Cs$_{2}$TeI$_{4}$Cl$_{2}$ (No. 139); GGA-PBEsol (remark: doubtful); harmonic mean of the directional hole effective masses 0.679 mₑ
CaHOAt (No. 12); r2SCAN+D3(BJ); harmonic mean of the directional hole effective masses 0.718 mₑ
ZnGePSb (Cc); r²SCAN; harmonic mean of the directional hole effective masses 0.132 mₑ; frequency of the highest optical mode at Γ in the computed cell 356.2 cm-1
SrBa$_{5}$S$_{2}$Se$_{4}$ (No. 12); r²SCAN; harmonic mean of the directional hole effective masses 0.568 mₑ; mixing energy relative to Ba$_{3}$SSe$_{2}$ and Sr$_{3}$SSe$_{2}$ in the P-3m1 structure 7.675 meV/atom
Ag$_{2}$ZnI$_{4}$ (silver tetraiodozincate) (No. 82); r²SCAN; harmonic mean of the directional hole effective masses 0.598 mₑ
Bi$_{2}$Ba$_{3}$O$_{5}$Se (No. 123); LAK; harmonic mean of the directional hole effective masses 0.204 mₑ
In$_{4}$Sr$_{3}$O$_{9}$ (No. 155); GGA-PBEsol (remark: doubtful); harmonic mean of the directional hole effective masses 2.048 mₑ
AuCaSrP (No. 216); N12; harmonic mean of the directional hole effective masses 0.134 mₑ; shear modulus (VRH average) 30.73 GPa; VRH-averaged elastic modulus E 77.01 GPa; C11 117.3 GPa; C12 19.31 GPa